Computed values

We ran DFT (r2SCAN) on CaYTi2O6 (Imm2) and found that its D_calc is 4.69 g/cm^3, its energy relative to competing phases is 35 meV/atom, its E_coh per atom is 6.74 eV per atom and its electronic density of states at the Fermi level N(E_F) is 0.26 per eV per atom.
When BaSrBe2O(BO3)2 (P312) is calculated with r2SCAN+rVV10, the D_calc is 4.15 g/cm^3 and the E_coh per atom is 6.48 eV per atom.
When KSnSb (P63mc) is calculated with DFT (PBE), the D_calc is 4.09 g/cm^3, the energy relative to competing phases is -41 meV/atom and the E_coh per atom is 2.59 eV per atom.
When KCuBr3 (P21/c) is calculated with r2SCAN+rVV10, the D_calc is 4.17 g/cm^3, the energy relative to competing phases is -3 meV/atom and the E_coh per atom is 2.94 eV per atom.
When Nb2O3 (P4/m) is calculated with DFT (r2SCAN), the D_calc is 6.41 g/cm^3, the E_coh per atom is 6.78 eV per atom and the electronic density of states at the Fermi level N(E_F) is 0.28 per eV per atom.
We ran DFT (PBE) on KCu2NbS4 (Ama2) and found that its D_calc is 3.28 g/cm^3, its energy relative to competing phases is -4 meV/atom and its E_coh per atom is 4.26 eV per atom.
We ran r2SCAN+U on Mg2V3O5 (R3m) and found that its D_calc is 4.77 g/cm^3 and its energy relative to competing phases is 13 meV/atom.
When Na3NbTe4 (P-43m) is calculated with DFT (PBE), the D_calc is 2.53 g/cm^3, the energy relative to competing phases is 81 meV/atom and the E_coh per atom is 3.12 eV per atom.
We ran DFT (r2SCAN) on RbNi2N (Fd-3m) and found that its D_calc is 4.94 g/cm^3, its energy relative to competing phases is 121 meV/atom, its E_coh per atom is 3.66 eV per atom and its electronic density of states at the Fermi level N(E_F) is 0.27 per eV per atom.
When Ca2YAs2 (P-3m1) is calculated with DFT (r2SCAN), the D_calc is 3.34 g/cm^3, the energy relative to competing phases is 102 meV/atom, the E_coh per atom is 4.13 eV per atom and the electronic density of states at the Fermi level N(E_F) is 0.29 per eV per atom.
We ran DFT (r2SCAN) on La4Cu3MoO12 (R3m) and found that its D_calc is 5.70 g/cm^3, its energy relative to competing phases is 80 meV/atom and its E_coh per atom is 5.87 eV per atom.
We ran DFT (r2SCAN) on K3AsS4 (I-43m) and found that its D_calc is 2.36 g/cm^3.
When Al3CrO6 (R3) is calculated with DFT (PBE), the D_calc is 4.20 g/cm^3, the energy relative to competing phases is 27 meV/atom and the E_coh per atom is 6.02 eV per atom.
We ran DFT (r2SCAN) on RbLi2YF6 (Pmn21) and found that its D_calc is 4.09 g/cm^3, its energy relative to competing phases is 72 meV/atom and its E_coh per atom is 4.92 eV per atom.
Experimentally, LaMnO3 (Pnma) has a density of 6.57 g/cm³ (orthorhombic perovskite, 0.02% Mn4+, from lattice constants). We ran PBE+U on orthorhombic perovskite LaMnO3 and found that its D_calc is 6.27 g/cm^3.
We ran r2SCAN+D4 on WAs2Te2 (P3m1) and found that its D_calc is 7.48 g/cm^3 and its energy relative to competing phases is 25 meV/atom.
In the lab, Rb2Te (phase not stated) shows a density of 3.62 g/cm³ (pycnometric). When antifluorite Rb2Te is calculated with DFT (PBE), the D_calc is 3.12 g/cm^3 and the E_coh per atom is 2.33 eV per atom.
When LiCdI3 (Pm) is calculated with r2SCAN+rVV10, the D_calc is 4.76 g/cm^3, the energy relative to competing phases is 32 meV/atom and the E_coh per atom is 2.40 eV per atom.
We ran DFT (r2SCAN) on Ca2Pt2Zn (Fdd2) and found that its D_calc is 8.41 g/cm^3, its energy relative to competing phases is 24 meV/atom, its E_coh per atom is 4.33 eV per atom and its electronic density of states at the Fermi level N(E_F) is 0.29 per eV per atom.
When SrRu2Si2 (Fddd) is calculated with DFT (r2SCAN), the D_calc is 5.95 g/cm^3, the E_coh per atom is 5.50 eV per atom and the electronic density of states at the Fermi level N(E_F) is 0.21 per eV per atom.
We ran r2SCAN+rVV10 on CsPdI3 (Pm-3m) and found that its D_calc is 5.85 g/cm^3, its energy relative to competing phases is 0 meV/atom, its E_coh per atom is 2.80 eV per atom and its electronic density of states at the Fermi level N(E_F) is 0.26 per eV per atom.
When MgFe3V2O8 (C2/m) is calculated with DFT (r2SCAN), the D_calc is 4.80 g/cm^3, the energy relative to competing phases is -6 meV/atom, the E_coh per atom is 5.62 eV per atom and the electronic density of states at the Fermi level N(E_F) is 0.54 per eV per atom.
In the lab, CuMnO2 (C2/m) shows a density of 5.49 g/cm³ (crednerite, calculated from cell). When monoclinic CuMnO2 is calculated with r2SCAN+U, the D_calc is 5.40 g/cm^3 and the energy relative to competing phases is -20 meV/atom.
We ran DFT (r2SCAN) on FeCo2Ga5 (P42/m) and found that its D_calc is 7.29 g/cm^3, its E_coh per atom is 3.66 eV per atom and its electronic density of states at the Fermi level N(E_F) is 0.234 per eV per atom.
We ran DFT (PBE) on AgAuF8 (C2/c) and found that its D_calc is 4.66 g/cm^3, its energy relative to competing phases is 0 meV/atom and its E_coh per atom is 2.39 eV per atom.
We ran DFT (r2SCAN) on MgHfF6 (R-3) and found that its D_calc is 4.32 g/cm^3, its energy relative to competing phases is -12 meV/atom and its E_coh per atom is 5.67 eV per atom.
When RbSO4F (P-1) is calculated with DFT (r2SCAN), the D_calc is 3.08 g/cm^3, the energy relative to competing phases is 287 meV/atom and the E_coh per atom is 3.69 eV per atom.
When TiVBr2Cl2 (P2/c) is calculated with r2SCAN+U+rVV10, the D_calc is 3.77 g/cm^3 and the energy relative to competing phases is 143 meV/atom.
We ran DFT (PBE) on ZrBi (P63/mmc) and found that its D_calc is 9.02 g/cm^3, its energy relative to competing phases is 92 meV/atom, its E_coh per atom is 4.67 eV per atom and its electronic density of states at the Fermi level N(E_F) is 0.68 per eV per atom.
When Sc2CoCuSn2 (P3m1) is calculated with DFT (r2SCAN), the D_calc is 6.60 g/cm^3, the energy relative to competing phases is 37 meV/atom, the E_coh per atom is 4.37 eV per atom and the electronic density of states at the Fermi level N(E_F) is 0.46 per eV per atom.
We ran DFT (r2SCAN) on FeCo3Ge2 (Immm) and found that its D_calc is 8.91 g/cm^3, its E_coh per atom is 4.53 eV per atom and its electronic density of states at the Fermi level N(E_F) is 0.16 per eV per atom.
We ran DFT (PBE) on Na2Nb3B12 (C2/m) and found that its D_calc is 4.54 g/cm^3, its E_coh per atom is 6.14 eV per atom and its electronic density of states at the Fermi level N(E_F) is 0.09 per eV per atom.